DFT results

At the ωB97X-D3(BJ) level, gaseous Sc(CH3C(O)CHC(CH2)O)(acac)2 (acac: acetylacetonate) shows a dipole moment of 0.65 D.

According to ωB97M-V without VV10//ωB97X-D3(BJ), gaseous GaCp3 (name: tris(cyclopentadienyl)gallium) has a dipole moment of 0.01 D.